Simulation summary

| crystal | symmetry | case | functional | remark | result |
|---|---|---|---|---|---|
| ordered Sn$_{0.5}$Ge$_{0.5}$ | R$\bar{3}$m, No. 166 | phosphorus atom occupying a germanium lattice site, x_P = 25% | LAK | - | mean density of states in a window of roughly ±0.4 eV centred on E$_{F}$ 0.187 states/eV per atom |
| TaS2 | - | Br substituting for S in a sheet, under +1% of biaxial strain in its plane, 1 in 24 | DFT (PBEsol) | - | mean density of states in a window of roughly ±0.4 eV centred on E$_{F}$ 0.537 states/eV per atom |
| CSi$_{3}$ | P$\bar{4}$m2, No. 115 | neutral silicon-on-carbon antisite defect, 32 atoms per supercell | DFT (PBEsol) | - | mean density of states in a window of roughly ±0.4 eV centred on E$_{F}$ 0.140 states/eV per atom |
| CoPdNiSi$_{6}$ | P3m1, No. 156 | - | DFT (r2SCAN) | doubtful | mean density of states in a window of roughly ±0.4 eV centred on E$_{F}$ 0.177 states/eV per atom |
| FeCo5 | P-6m2 | - | DFT (PBE) | - | mean density of states in a window of roughly ±0.4 eV centred on E$_{F}$ 1.096 states/eV per atom; spin polarization around the Fermi energy -37.68 %; largest on-site spin moment 2.236 μ_B |
| KNaPbP2 | P-4m2 | - | DFT (PBEsol) | - | mean density of states in a window of roughly ±0.4 eV centred on E$_{F}$ 0.426 states/eV per atom |
| ZrCl$_{3}$ | P6$_{3}$/mcm, No. 193 | neutral interstitial oxygen atom, 24 atoms per supercell | DFT-LDA | doubtful: the average over energy may be far from the value at the Fermi level itself, and can even change the other way | mean density of states in a window of roughly ±0.4 eV centred on E$_{F}$ 0.116 states/eV per atom |
| Ti$_{2}$CSn MAX phase | - | biaxially strained by +1.6% in the ordered crystal's own (0001) plane | DFT (PBEsol) | - | mean density of states in a window of roughly ±0.4 eV centred on E$_{F}$ 0.496 states/eV per atom |
| Hf$_{3}$ZnN | Cmcm, No. 63 | neutral interstitial zinc, 30 atoms per supercell | DFT (PBE) | - | mean density of states in a window of roughly ±0.4 eV centred on E$_{F}$ 0.561 states/eV per atom |
| Ti$_{8}$CN$_{7}$ | Cmmm, No. 65 | phosphorus atom occupying a nitrogen lattice site (site 1 of 3), x_P = 14.3% | DFT (r2SCAN) | - | mean density of states in a window of roughly ±0.4 eV centred on E$_{F}$ 0.412 states/eV per atom |
| HfTiVN$_{3}$ | P$\bar{3}$m1, No. 164 | zirconium atom occupying a titanium lattice site, x_Zr = 25% | DFT (r2SCAN) | - | mean density of states in a window of roughly ±0.4 eV centred on E$_{F}$ 0.510 states/eV per atom |
| HfRh3 | Pm-3m | - | r²SCAN+SOC | - | mean density of states in a window of roughly ±0.4 eV centred on E$_{F}$ 0.852 states/eV per atom |
| ZrTaC$_{2}$ | R$\bar{3}$m, No. 166 | - | DFT (r2SCAN) | - | mean density of states in a window of roughly ±0.4 eV centred on E$_{F}$ 0.268 states/eV per atom |
| MoVS$_{2}$Te$_{2}$ | P$\bar{6}$m2, No. 187 | chlorine atom occupying a sulfur lattice site, x_Cl = 25% | LAK | - | mean density of states in a window of roughly ±0.4 eV centred on E$_{F}$ 0.441 states/eV per atom; spin polarization around the Fermi energy -8.30 %; cell spin magnetic moment 3.232 μ_B; largest on-site spin moment 0.994 μ_B |
| Ru$_{2}$CoNiAl$_{4}$ | Cmmm, No. 65 | iridium atom occupying a ruthenium lattice site, x_Ir = 25% | LDA (VWN) | - | mean density of states in a window of roughly ±0.4 eV centred on E$_{F}$ 0.435 states/eV per atom |
| MgCu2 | Fd-3m | neutral Cu vacancy, 24-atom cell | PBE+D3(BJ) | - | mean density of states in a window of roughly ±0.4 eV centred on E$_{F}$ 0.363 states/eV per atom |